{"compound": "Mo", "method": "DFT (r2SCAN)", "electron-phonon coupling constant λ": 0.421, "electrons' mean free path at 300 K [nm]": 13.23, "experiment": "electron–phonon coupling constant 0.41 (bcc, by McMillan's formula, Coulomb pseudopotential taken as 0.13)"}